N vacancy near the Si3N4-on-Si(001) interface after H addition to the defect, a-Si3N4 side of interface 1, d = 0.3 Å
functional: HSE06
remark: one site in one model; the passivant doesn't stay bonded at the defect
net spin moment, q = +2: 0.00 μ_B
closest-neighbor bond length of the H atom, to N, charge state +2: 1.026 Å
IAO atomic charge of H for the defect in charge state +2: 0.29 e

V_N defect in the interface region of Al2SiO5 on GaN(0001), d = 3.5 Å from interface 2 into GaN, (000-1) N-face of GaN abutting Al2SiO5, NN: 4 Ga
functional: HSE06
remark: one site in one model
net spin moment, q = +1: 0.00 μ_B
closest Ga–Ga distance across the vacancy at charge +1: 2.90 Å

N on O's site near the interface of amorphous Al2O3 on amorphous InGaZnO4, 1.4 Å into the amorphous Al2O3 from interface 2, at a site bonded to 3 Al
functional: HSE06
remark: one site in one model
net spin moment, q = -1: 0.00 μ_B
closest-neighbor bond length of the N atom, to Al, charge state -1: 1.801 Å
IAO atomic charge of N for the defect in charge state -1: -1.15 e

O-deficient site (V_O) with added F close to the a-HfO2/a-SiO2 interface, a-HfO2 side of interface 1, d = 2.0 Å
functional: HSE06
remark: one site in one model
net spin moment, q = +1: 0.00 μ_B
closest-neighbor bond length of the F atom, to Hf, charge state +1: 2.220 Å
IAO atomic charge of F for the defect in charge state +1: -0.49 e